Calculated properties

Co₃Fe (P-3m1, #164) / DFT-PBE (remark: doubtful) / density of states within about 0.2 eV of the Fermi level: 1.109 states/eV per atom
Sn₂WCrS₈, sheet, +4.5% equibiaxial in-plane strain / DFT-r2SCAN / spin polarisation near the Fermi level: 7.65 % / largest spin moment on one atom: 2.324 μB
Ag6GeCrS8 (Pm), -1% biaxial strain in the (010) plane / PET-OMAD-S (machine-learned potential) / volume: 21 Å³/atom
cotunnite-type SrH₂ (Pnma, #62), -1.2% (001) biaxial strain / DFT-PBE / hole mass (harmonic mean over directions): 3.243 m_e / energy relative to the unstrained cell: 1.149 meV/atom / mean in-plane stress, positive in tension: -0.920 GPa
Nb₄S₇Se (Cm, #8) / r2SCAN+rVV10 (remark: doubtful) / density of states within about 0.4 eV of the Fermi level: 0.638 states/eV per atom
Al₂AsSb (F-43m, #216), -1.5% (001) biaxial strain / DFT-PBE / mean electron effective mass: 0.11 m_e
Ti₂SiGe (Pmmm, #47) / DFT (LDA) / density of states within about 0.2 eV of the Fermi level: 0.561 states/eV per atom
ilmenite-type ZnGeO3 (R-3), -0.5% biaxial strain in the (10-10) plane / DFT-PBE / lattice constant c: 13.98 Å / density: 6.027 g/cm³ / mean distance to the nearest neighbour: 1.924 Å / shortest distance from Zn to its first shell of neighbours: 2.010 Å / longest distance from Zn to its first shell of neighbours: 2.018 Å / strain normal to the (10-10) plane: 0.406 %; vs observed: ZnGeO3 (ilmenite type, high-pressure phase, R-3): a = 4.957, c = 13.86 Å